Formula & Space group & Case & Method & Result \\
\hline
Ti3WC4 & Pm-3m, No. 221 & - & rSCAN & calculated bandgap energy 0.00 eV \\
NiAl7 & C2/m, No. 12 & (001) in-plane biaxial strain of -1.5% & MACE-MPA-0 (machine-learned potential) & ΔE vs. the undeformed cell 2.493 meV atom⁻¹; avg. in-plane stress (+ = tension) -1.768 GPa \\